DFT results

tetragonal lead hafnium titanium oxide Pb2HfTiO6 in P4mm was studied in PBEsol (remark: doubtful), where its G_Hill equals 51.18 GPa, its Young's modulus (Voigt–Reuss–Hill average) equals 135.8 GPa, its C44 equals 30.60 GPa, its Poisson's ratio (Hill) equals 0.326, its v_L (polycrystal) equals 4.641 km/s and its aggregate shear-wave velocity V_S equals 2.357 km/s. Hf2Zr4Ni3Pt3Ge6 in P-4m2 was studied in r²SCAN+SOC, where its average electron effective mass equals 0.63 m0. trigonal indium scandium aluminum nitride InScAl2N4 in P3m1 (6 GPa) was studied in r2SCAN, where its calculated bandgap energy equals 2.2 eV. Within PET-OMat-S (machine-learned potential), rhombohedral titanium vanadium silicide TiVSi in R3m (remark: without LO-TO splitting) is found to have a highest phonon wavenumber at q = 0 (without LO–TO splitting) of 478 cm^-1.